We ran SevenNet-l3i5 (machine-learned potential) on Ni2CuAl (I-4m2) and found that its lowest zone-center optical phonon frequency (negative if imaginary) is 166.8 cm-1. When rhombohedral Pb4S4SeSr4Te3 (R3m) is calculated with HSE06 hybrid DFT, the ρ_calc is 5.947 g/cm³, the average nearest-neighbor distance is 3.055 Å, the a is 8.855 Å, the cell length c is 21.83 Å, the mean separation ⟨d⟩ between selenium and its 6 closest neighbors is 3.184 Å and the mean separation ⟨d⟩ between tellurium and its 6 closest neighbors is 3.246 Å. When the V_Te⁰ defect in monoclinic Se3TeZr2 (C2/m) (relative to the pure elements, supercell of 36 atoms) is calculated with r2SCAN+D3(BJ), the E_form is 2.5 eV. When the (010) surface of TiCoNi2Al2 (Cmmm) (6.2 Å film) is calculated with DFT (PBEsol), the surface energy σ is 1.7 J/m2. When the Ti_Sb defect in monoclinic Cl6LiSbTl2 (C2/m) (1 out of 4) is calculated with r2SCAN+rVV10, the theoretical electronic gap between occupied and empty levels is 0.910 eV. We ran GW (G₀W₀@r2SCAN) on beta-TaNO (P21/c) and found that its theoretical max. energy gap near EF is 2.821 eV and its theoretical electronic gap between occupied and empty levels is 2.821 eV. As measured, it has a band gap of 2.5 eV (approximate value). When monoclinic F5NiY (C2/c) is calculated with r2SCAN meta-GGA (remark: not the ground state), the highest spin magnetic moment among all atomic sites is 1.766 Bohr magnetons. We ran HSE06 hybrid DFT on the (001) surface of Cu4MnTe4 (I-42m) (11.8 Å film) and found that its theoretical bandgap energy is 0.0 eV.